Simulation summary

We ran LAK + Landauer transport on the bcc W(110) / 7 atomic planes of N-terminated rock-salt TiN(111) / bcc Mo(110) junction (bottom → top, 10:9:10 surface cells, ε_max = 1.1%, close-packed rows ∥) (remark: the same calculation in r2SCAN missed its lab check on sharp joins of pure metals; an idealized interface) and found that its specific resistance is 2.69 fΩ m², its mean electron reflection probability (incident from the lower W) is 63.7 %, its mean electron reflection probability (incident from the upper Mo) is 76.4 % and its Landauer conductance per area is 0.2601 ×10¹⁵ S/m².
We ran ωB97M-V//ωB97X-D3(BJ) on the gas-phase ion-pair formation e⁻ + 1-C4F8 → CF3CFCFCF2⁺ + F⁻ + e⁻ (parent molecule: octafluoro-1-butene) (remark: not checked against measurements) and found that its thermochemical threshold energy at 0 K is 9.55 eV.
We ran HSE06 on Mg in an interstitial position in β-Si3N4 (remark: a lower state may be missing; this method missed its lab check on levels) and found that its emission width at 300 K (hole capture at charge +1) is 0.62 eV.
When the reaction BuSH → C4H9S* + H* (BuSH = butanethiol) on pristine Mo(110) (simulation cell cross-section 1.12 nm²) is calculated with r²SCAN+rVV10, the S-H distance at the transition state (a bond that the reaction breaks) is 1.41 Å and the lower bound on the transition state's imaginary frequency is 69 cm-1.
We ran r²SCAN with spin–orbit coupling + Boltzmann transport with a constant mean free path on Rh7B3 in P63mc (r2SCAN structure) (remark: the same calculation in r2SCAN missed its lab check) and found that its ordinary weak-field Hall coefficient at 295 K (negative if electron-like) (field along a) is 0.189 ×10⁻¹⁰ m³/C, its ordinary weak-field Hall coefficient at 295 K (negative if electron-like) (field along c) is 2.71 ×10⁻¹⁰ m³/C and its ordinary weak-field Hall coefficient at 295 K (negative if electron-like) (averaged over directions) is 1.03 ×10⁻¹⁰ m³/C.
We ran r2SCAN on ferroelectric orthorhombic (Pca2_1) Hf0.5Zr0.5O2 with 3.12% uncompensated oxygen vacancies (per O site) (cell and ions relaxed to zero stress, single Hf16Zr16O62 SQS cell, single-domain state, 1 along the long axis, 3 along P measured from the fluorite phase) (remark: not checked against measurements) and found that its elastic constant C44 is 91 GPa, its elastic constant C55 is 89 GPa and its elastic constant C66 is 129 GPa.
We ran r²SCAN+rVV10 on rev-vdW-DF2 geometries on an ordered monolayer of the thiol C6HF5S (R-SH → RS* + ½ H2, R = pentafluorophenyl) on clean copper (111) surface (packing density 3.64 molecules/nm², 2 per supercell) (remark: not checked against measurements) and found that its work function of the uncoated surface is 4.98 eV.
We ran ωB97M-V/SMD//B3LYP-D4 on the breaking of the Ga-O bond in a cluster model of Ga2O3, Ga(OH)2(H2O)-OGa(OH)2(H2O), on reaction with HF2⁻ in the aqueous phase (3 additional explicit water molecules, 1 M etchant, pathway in which the metal first binds the incoming group) (remark: this method missed its lab check; includes the metal's uptake of water; the metal may hold too few waters; forms with a further bridge, which can be much lower, were left out) and found that its electronic energy of the reactant complex relative to the separated reactants is -84.2 kJ/mol, its electronic energy of the first transition state relative to the separated reactants (Ga-F forms and H transfer) is -81.5 kJ/mol, its electronic energy of the first intermediate relative to the separated reactants (with the bond whole and a new group other than water on the metal) is -105.6 kJ/mol, its electronic energy of the second transition state relative to the separated reactants (Ga-F forms and H transfer) is -95.7 kJ/mol, its electronic energy of the second intermediate relative to the separated reactants (with the bond whole and a new group other than water on the metal) is -137.1 kJ/mol and its electronic energy of the third transition state relative to the separated reactants (Ga-O breaks) is -100.0 kJ/mol.
We ran ωB97M-V//r²SCAN+rVV10 on pyridine adsorbed on Ge(100)-(2×1), with one H on each dimer atom (molecular adsorption, coverage 0.78 nm⁻²) (remark: not checked against measurements) and found that its adsorption energy (negative if bound) is -0.36 eV.
We ran rev-vdW-DF2 on a bilayer of α-In2Se3 (fourfold side up) on α-In2Se3 (fourfold side down) sliding from AbBcA BaCcB to AbBcA CbAaC stacking (under a vertical pressure of 8 GPa, sites lettered from the bottom, anions in capitals) (remark: not checked against measurements; rough, as the gap is nearly or fully closed; a layer's own planes slip at some shifts, so it may keep its form only by symmetry; the stacking is a saddle in r2SCAN+rVV10 once the layers' own planes may shear) and found that its change in the electrostatic potential step (vacuum above minus below) is -154.4 mV and its switchable 2D polarization (half the magnitude of the change in the vertical dipole per area) is 0.684 pC/m.
We ran r2SCAN on C trapped at a vacancy of Al in CuAl2 in I4/mcm (C next to 4 Al) and found that its Bader charge of C is -2.63 e and its Bader volume of C is 18.5 Å³.
We ran r2SCAN on an In atom (bonded to 5 O; 3.17 Å from the defect) at interstitial H (charge -1; as a hydroxyl; nearest metals In at 2.5 Å, In at 2.5 Å, In at 2.6 Å, In at 2.8 Å and In at 2.8 Å) in non-crystalline In2O3 (remark: not checked against measurements; a learned potential made the glass; it may ionize in a larger cell; metals trap two of the electrons, and in HSE06 such forms are almost never as stable as charge +1; includes a lasting rearrangement of the glass; without the cell's charged background, about 0.2 eV higher per unit of positive charge; with the core hole its sign may differ) and found that its initial-state In 1s binding-energy shift (relative to its element's mean in the defect-free film) is -0.07 eV and its initial-state In 1s binding-energy shift (relative to the same atom without the defect) is -0.21 eV.